Simulation summary

According to DFT-LDA, the (11-20) surface of SrIrCoO6 [P312] (7.6 Å film) (remark: doubtful) has a work function of 5.73 eV.

According to HSE06 hybrid DFT, the (001) face of Mo3 W4 [C2/m, monoclinic] (10.4 Å film) has a work function of 4.07 eV.

According to HSE06 hybrid DFT, a (001) film of In2Se (about 9 Å thick, with Ag for the outermost In) (remark: doubtful) has a work function of 4.73 eV.

At the HISS+SOC level, the (110) surface of CaMgAu2 [P4/mmm] (4.8 Å film) (remark: doubtful) shows a work function of 3.09 eV.

According to HSE06 hybrid DFT, the (100) face of Au4 Ce1 Zn2 [I4/mmm, tetragonal] (3.5 Å film) has a work function of 4.66 eV.

At the HSE06 hybrid DFT level, the (100) face of Al1 Ga2 Zr1 [I4̄m2, tetragonal] (5.8 Å film) shows a work function of 3.99 eV.

At the DFT (PBEsol) level, the (101̄1) face of Ir1 Pt2 Sn4 [R3̄m, rhombohedral] (10.9 Å film) shows a work function of 4.34 eV.

According to OFR2, the (10-11) surface of BaSi2 [P6/mmm] (14.5 Å film) has a work function of 2.98 eV.

At the HSE06 hybrid DFT level, the (100) face of Ba1 Pt2 Zn2 [I4/mmm, tetragonal] (6.5 Å film) (remark: doubtful) shows a work function of 3.52 eV.

At the vdW-DF-C09 level, the (100) face of Ag8 In2 Mg1 [C2/m, monoclinic] (7.2 Å film) shows a work function of 4.12 eV.

At the HSE06 hybrid DFT level, the (100) face of As1 F1 La1 Rh1 [P4/nmm, tetragonal] (12.0 Å film) shows a work function of 3.44 eV.

At the DFT (PBEsol) level, the (110) face of Al1 Ru2 W1 [P4/mmm, tetragonal] (8.4 Å film) shows a work function of 4.89 eV.

At the r2SCAN meta-GGA level, the (110) face of Al3 Cu1 Ru1 [I4mm, tetragonal] (4.4 Å film) shows a work function of 4.60 eV.

At the DFT (PBEsol) level, the (001) face of N1 Ti1 Zr1 [C2/m, monoclinic] (14.8 Å film) shows a work function of 3.67 eV.

At the DFT (PBEsol) level, the (110) face of Ag1 Mg1 Pd1 Zr1 [F4̄3m, cubic] (4.6 Å film) shows a work function of 4.10 eV.

At the r2SCAN meta-GGA level, the (100) face of Nb6 Ta1 [I4/mmm, tetragonal] (8.2 Å film) shows a work function of 3.55 eV.

At the HSE12s level, the (110) face of Cu2 Zn1 Zr1 [Fm3̄m, cubic] (8.7 Å film) shows a work function of 3.86 eV.

At the r2SCAN meta-GGA level, the (110) surface of V3W [Fm-3m] (4.3 Å film) shows a work function of 4.73 eV.

According to r2SCAN meta-GGA, the (110) face of Fe3 Mn1 Ni3 Pt1 [P4mm, tetragonal] (7.3 Å film) has a work function of 4.65 eV.

At the optB88-vdW level, the (10-10) surface of Mg6RhBi2 [P-62m] (7.0 Å film) (remark: doubtful) shows a work function of 3.64 eV.

According to r2SCAN meta-GGA, a thin film exposing the (110) face of Co2 Pt1 (about 7 Å thick ({100} on the underlying cubic axes)) has a work function of 4.88 eV.

At the DFT (PBEsol) level, the (100) surface of La2SnO [P4/nmm] (9.4 Å film) shows a work function of 2.68 eV.

At the v2-sregTM level, the (112̄0) face of I1 P1 Sr1 Zr1 [R3m, rhombohedral] (6.1 Å film) shows a work function of 2.54 eV.

According to DFT (PBEsol), the (010) surface of Sc2SiSe [Cmcm] (10.4 Å film) has a work function of 3.60 eV.

At the mTASK level, the (100) face of Ag1 Au1 Zr2 [I4/mmm, tetragonal] (4.2 Å film) shows a work function of 2.80 eV.

At the r2SCAN+SOC level, the (010) face of Mo1 Nb1 W4 [Cmm2, orthorhombic] (13.4 Å film) shows a work function of 4.76 eV.

At the HISS level, the (001) face of Au3 Ca2 Pd2 [C2/m, monoclinic] (12.8 Å film) shows a work function of 4.32 eV.

According to HSE12s, the (100) surface of YZn2Ga2 [P4/nmm] (6.1 Å film) (remark: doubtful: the cells may differ in a second way, such as a distortion that only some of them made, so their differences needn't come from the stated change) has a work function of 3.83 eV.

At the DFT (PBEsol) level, the (110) face of Ga [Cmcm, orthorhombic] (13.1 Å film) (remark: doubtful) shows a work function of 4.15 eV. As measured, Ga (Cmce) has a work function of 4.32 eV (polycrystal, photoelectric effect).

According to r2SCAN+rVV10, the (100) face of Au2 Ba1 Bi1 Sb1 [P4/nmm, tetragonal] (7.4 Å film) has a work function of 4.04 eV.

At the DFT (PBEsol) level, the (0001) face of Ag1 Pd3 [P6₃/mmc, hexagonal] (6.9 Å film) shows a work function of 5.28 eV.

At the r2SCAN+SOC level, the (110) face of Ag2 La1 Y1 [Fm3̄m, cubic] (13.0 Å film) shows a work function of 3.00 eV.